Formula & Symmetry & Case & Theory & Remark & Result \\
\hline
ZnInGaO₄ & R3m & As_In, charge-neutral defect, ordered configuration, averaged over crystal directions & r2SCAN + T-matrix and Boltzmann transport & this method missed its lab check; the real, disordered material conducts heat much less well & phononic thermal conductivity at 300 K with 1 × 10¹⁷ defects per cubic centimeter 24.8 W/(m K); phononic thermal conductivity at 300 K with 1 × 10¹⁸ defects per cubic centimeter 24.7 W/(m K); lattice thermal conductivity (LTC) with 1 × 10^19 defects/cm^3 at T = 300 K 24.1 W/(m K); κL at 300 K with 1 × 10²⁰ defects/cm³ 20.7 W/(m K); phonon heat conductivity for 1 × 10²¹ defects per cubic centimeter at 300 K 13.2 W/(m K) \\
wurtzite AlN & - & Ta_Al, charge state +2, free-carrier scattering neglected, defect concentration 1 × 10²⁰ cm⁻³, directionally averaged & PBEsol (partly with r2SCAN force constants) + T-matrix and Boltzmann transport & the same calculation in r2SCAN missed its lab check on dopants that give free carriers & κ_lat at 300 K with the defects modeled as pure mass disorder 113 W/(m K) \\
3C-SiC & F4̄3m & Ta_C, off-centre Ta configuration, q = +1, n_def = 1 × 10^20 cm^-3, phonon–electron scattering omitted & PBEsol (partly with r2SCAN force constants) + T-matrix and Boltzmann transport & the same calculation in r2SCAN missed its lab check on dopants that give free carriers; the defect's scattering is probably a little low; may not be converged in the phonon mesh; from a small supercell, whose images affect the defect strongly & lattice contribution to thermal conductivity at 300 K including boundary scattering with Lb = 20 nm 24.8 W/(m K); lattice contribution to thermal conductivity at 300 K including boundary scattering with Lb = 100 nm 45.7 W/(m K); lattice contribution to thermal conductivity at 300 K including boundary scattering with Lb = 1000 nm 63.4 W/(m K) \\
α-Al₂O₃ & - & P_O, charge state +5, off-site P (interstitial–vacancy-like), free-carrier scattering neglected, defect concentration 1×10²⁰ cm⁻³ & r2SCAN + T-matrix and Boltzmann transport & this method missed its lab check on dopants that give free carriers; the defect's scattering is probably a little low & lattice thermal conductivity perpendicular to the c axis at 300 K 23.5 W/(m K); c-axis lattice thermal conductivity κL at 300 K 24.5 W/(m K) \\
wurtzite GaN & - & Nb_Ga, charge state +2, free-carrier scattering neglected, directionally averaged & PBEsol (partly with r2SCAN force constants) + T-matrix and Boltzmann transport & the same calculation in r2SCAN missed its lab check on dopants that give free carriers; the defect's scattering is probably a little low; from a small supercell, whose images affect the defect strongly & phononic thermal conductivity at 300 K with 1 × 10¹⁷ defects per cubic centimeter 224 W/(m K); phononic thermal conductivity at 300 K with 1 × 10¹⁸ defects per cubic centimeter 223 W/(m K); lattice thermal conductivity (LTC) with 1 × 10^19 defects/cm^3 at T = 300 K 208 W/(m K); κL at 300 K with 1 × 10²⁰ defects/cm³ 143 W/(m K); phonon heat conductivity for 1 × 10²¹ defects per cubic centimeter at 300 K 60.7 W/(m K) \\
BN & F-43m & interstitial O, charge -2, no free-carrier scattering & r2SCAN + T-matrix and Boltzmann transport & this method missed its lab check on dopants that give free carriers; the defect's scattering is probably a little low & phononic thermal conductivity at 300 K with 1 × 10¹⁷ defects per cubic centimeter 811 W/(m K); phononic thermal conductivity at 300 K with 1 × 10¹⁸ defects per cubic centimeter 784 W/(m K); lattice thermal conductivity (LTC) with 1 × 10^19 defects/cm^3 at T = 300 K 618 W/(m K); κL at 300 K with 1 × 10²⁰ defects/cm³ 297 W/(m K); phonon heat conductivity for 1 × 10²¹ defects per cubic centimeter at 300 K 115 W/(m K) \\
Si-I & - & Crᵢ, charge state +1, 5 unpaired electrons, free-carrier scattering neglected, defect concentration 1 × 10²⁰ cm⁻³ & HSE06 (partly with r2SCAN force constants) + T-matrix and Boltzmann transport & the same calculation in r2SCAN missed its lab check on dopants that give free carriers; leaves out scattering by the defect's spin or reorientation & κL (300 K, massless defect, IFC perturbation only) 145 W/(m K) \\
cubic BAs & F-43m & F on As's site, charge +1, 1 unpaired electron, F relaxed off the site, no free-carrier scattering & r2SCAN + T-matrix and Boltzmann transport & this method missed its lab check on dopants that give free carriers; leaves out scattering by the defect's spin or reorientation; rough, as it's largely extrapolated to long waves & phonon heat conductivity for 1 × 10²¹ defects per cubic centimeter at 300 K 30.3 W/(m K) \\
zinc-blende GaSb & F-43m & Mg on Ga's site, charge -1, no free-carrier scattering, 1e20 defects/cm³ & PBEsol (partly with r2SCAN force constants) + T-matrix and Boltzmann transport & the same calculation in r2SCAN missed its lab check on dopants that give free carriers; the defect's scattering is probably a little low; the host's gap nearly or wholly closes in this functional & lattice contribution to thermal conductivity at 300 K including boundary scattering with Lb = 20 nm 3.40 W/(m K); lattice contribution to thermal conductivity at 300 K including boundary scattering with Lb = 100 nm 6.53 W/(m K); lattice contribution to thermal conductivity at 300 K including boundary scattering with Lb = 1000 nm 11.4 W/(m K) \\
AlSb & F-43m & interstitial Ni, neutral & r2SCAN + T-matrix and Boltzmann transport & this method missed its lab check & phononic thermal conductivity at 300 K with 1 × 10¹⁷ defects per cubic centimeter 62.7 W/(m K); phononic thermal conductivity at 300 K with 1 × 10¹⁸ defects per cubic centimeter 61.5 W/(m K); lattice thermal conductivity (LTC) with 1 × 10^19 defects/cm^3 at T = 300 K 52.5 W/(m K); κL at 300 K with 1 × 10²⁰ defects/cm³ 28.6 W/(m K); phonon heat conductivity for 1 × 10²¹ defects per cubic centimeter at 300 K 11.3 W/(m K) \\
diamond (C) & - & N_C, charge 0, 1 unpaired e⁻, defect conc. 1E20/cm³ & HSE06 (partly with r2SCAN force constants) + T-matrix and Boltzmann transport & the same calculation in r2SCAN missed its lab check; leaves out scattering by the defect's spin or reorientation; from a small supercell, whose images affect the defect strongly & κ_lat at 300 K with the defects modeled as pure mass disorder 2500 W/(m K); lattice thermal conductivity κL at 300 K including only the force-constant perturbation of the defect 1290 W/(m K) \\
diamond-cubic Ge & Fd-3m & Li on Ge's site, charge -3, Li relaxed off the site, like an interstitial beside a vacancy, no free-carrier scattering, 1e20 defects/cm³ & HSE06 (partly with r2SCAN force constants) + T-matrix and Boltzmann transport & the same calculation in r2SCAN missed its lab check on dopants that give free carriers; rough, as its electronic state depends on the k-points; rough, as an atom is too loosely held to be harmonic & lattice contribution to thermal conductivity at 300 K including boundary scattering with Lb = 20 nm 5.21 W/(m K); lattice contribution to thermal conductivity at 300 K including boundary scattering with Lb = 100 nm 8.16 W/(m K); lattice contribution to thermal conductivity at 300 K including boundary scattering with Lb = 1000 nm 12.2 W/(m K) \\
zinc-blende GaP & F-43m & C on Ga's site, charge -1, C relaxed off the site, no free-carrier scattering & PBEsol (partly with r2SCAN force constants) + T-matrix and Boltzmann transport & the same calculation in r2SCAN missed its lab check on dopants that give free carriers; the defect's scattering is probably a little low; from a small supercell, whose images affect the defect strongly & phononic thermal conductivity at 300 K with 1 × 10¹⁷ defects per cubic centimeter 96.6 W/(m K); phononic thermal conductivity at 300 K with 1 × 10¹⁸ defects per cubic centimeter 93.5 W/(m K); lattice thermal conductivity (LTC) with 1 × 10^19 defects/cm^3 at T = 300 K 73.8 W/(m K); κL at 300 K with 1 × 10²⁰ defects/cm³ 35.8 W/(m K); phonon heat conductivity for 1 × 10²¹ defects per cubic centimeter at 300 K 13.9 W/(m K) \\
bixbyite In₂O₃ & - & La_In, In site with C2 symmetry, neutral charge state, defect concentration 1 × 10²⁰ cm⁻³ & r2SCAN + T-matrix and Boltzmann transport & this method missed its lab check & lattice contribution to thermal conductivity at 300 K including boundary scattering with Lb = 20 nm 3.51 W/(m K); lattice contribution to thermal conductivity at 300 K including boundary scattering with Lb = 100 nm 5.62 W/(m K); lattice contribution to thermal conductivity at 300 K including boundary scattering with Lb = 1000 nm 9.34 W/(m K) \\
monoclinic HfO₂ & - & Al_Hf, charge state -1, free-carrier scattering neglected, defect concentration 1 × 10²⁰ cm⁻³, directionally averaged & r2SCAN + T-matrix and Boltzmann transport & this method missed its lab check on dopants that give free carriers; the defect's scattering is probably a little low; the host's anharmonic force constants fit less well than usual & lattice thermal conductivity κL at 300 K including only the force-constant perturbation of the defect 10.5 W/(m K) \\
rock-salt MgO & - & Al_Mg, charge +1, defect conc. 1E20 cm-3, w/o free-carrier scattering & HSE06 (partly with r2SCAN force constants) + T-matrix and Boltzmann transport & the same calculation in r2SCAN missed its lab check on dopants that give free carriers; the defect's scattering is probably a little low & lattice contribution to thermal conductivity at 300 K including boundary scattering with Lb = 20 nm 18.4 W/(m K); lattice contribution to thermal conductivity at 300 K including boundary scattering with Lb = 100 nm 30.1 W/(m K); lattice contribution to thermal conductivity at 300 K including boundary scattering with Lb = 1000 nm 41.2 W/(m K) \\
zinc-blende InP & - & Alᵢ, charge +3, defect conc. 1E20 cm-3, w/o free-carrier scattering & PBEsol (partly with r2SCAN force constants) + T-matrix and Boltzmann transport & the same calculation in r2SCAN missed its lab check on dopants that give free carriers; the defect's scattering is probably a little low & lattice contribution to thermal conductivity at 300 K including boundary scattering with Lb = 20 nm 3.01 W/(m K); lattice contribution to thermal conductivity at 300 K including boundary scattering with Lb = 100 nm 5.77 W/(m K); lattice contribution to thermal conductivity at 300 K including boundary scattering with Lb = 1000 nm 11.2 W/(m K) \\
beta-Ga2O3 & C2/m & N on O's site, threefold (two tetrahedral Ga neighbors) O site, charge -1, no free-carrier scattering, 1e20 defects/cm³, averaged over directions & r2SCAN + T-matrix and Boltzmann transport & this method missed its lab check on dopants that give free carriers & κ_lat at 300 K with the defects modeled as pure mass disorder 18.7 W/(m K) \\
zinc-blende GaAs & - & Mo_Ga, -1 charge state, excluding phonon scattering by free carriers & PBEsol (partly with r2SCAN force constants) + T-matrix and Boltzmann transport & the same calculation in r2SCAN missed its lab check on dopants that give free carriers; the defect's scattering is probably a little low; the change in the bonds probably reaches beyond the atoms calculated; from a small supercell, whose images affect the defect strongly; sensitive to a small gap between the defect's levels & phononic thermal conductivity at 300 K with 1 × 10¹⁷ defects per cubic centimeter 35.9 W/(m K); phononic thermal conductivity at 300 K with 1 × 10¹⁸ defects per cubic centimeter 35.8 W/(m K); lattice thermal conductivity (LTC) with 1 × 10^19 defects/cm^3 at T = 300 K 34.7 W/(m K); κL at 300 K with 1 × 10²⁰ defects/cm³ 28.1 W/(m K); phonon heat conductivity for 1 × 10²¹ defects per cubic centimeter at 300 K 15.3 W/(m K) \\
wurtzite ZnO & P63mc & Cd on Zn's site, neutral, averaged over directions & r2SCAN + T-matrix and Boltzmann transport & this method missed its lab check & phononic thermal conductivity at 300 K with 1 × 10¹⁷ defects per cubic centimeter 48.1 W/(m K); phononic thermal conductivity at 300 K with 1 × 10¹⁸ defects per cubic centimeter 47.7 W/(m K); lattice thermal conductivity (LTC) with 1 × 10^19 defects/cm^3 at T = 300 K 44.8 W/(m K); κL at 300 K with 1 × 10²⁰ defects/cm³ 33.8 W/(m K); phonon heat conductivity for 1 × 10²¹ defects per cubic centimeter at 300 K 17.0 W/(m K) \\